monoclinic ZnVO$_{3}$ [C2/c], ↑↓↑↓ spin stacking of (001) planes | DFT (r2SCAN) | volume: 10.8 Å3/atom
rhombohedral LiTiPb$_{2}$O$_{6}$ [R3], -3% axial strain in the [1-100] direction | DFT (r2SCAN) | mean density of states in a window of roughly ±0.2 eV centred on E$_{F}$: 0.273 states/eV per atom | ΔE vs. the undeformed cell: 5.617 meV per atom | uniaxial stress σ (positive in tension): -4.501 GPa